1. chalcopyrite BeSiAs₂ in No. 122: r²SCAN+rVV10 density ρ 4.13 g/cc, signed distance to the hull of all other phases (positive above) -117 meV/atom, atomisation energy per atom 4.00 eV/atom
2. half-Heusler ZrCoBi, (110) surface plane, spin polarization neglected: r²SCAN+rVV10 surface energy σ 1.83 J m⁻²